First-principles data

With r²SCAN, we obtain for a (211) slab of radium palladium phosphide (RaPd2P4) [I4/mmm] (remark: on (211), S next to Ra, H to P) a r2SCAN H2S* dissociation barrier of 0.31 eV, a DFT-r2SCAN energy of side-by-side H2S dissociation products of -0.17 eV and a r2SCAN transition-state energy for H2S dissociation of -0.173 eV.
With r²SCAN, we obtain for a (111) slab of Pd3Pb intermetallic [Pm-3m] (remark: on (111), next to Pd) a r2SCAN H2S* dissociation barrier of 0.30 eV, a DFT-r2SCAN energy of side-by-side H2S dissociation products of -1.00 eV and a r2SCAN transition-state energy for H2S dissociation of -0.42 eV.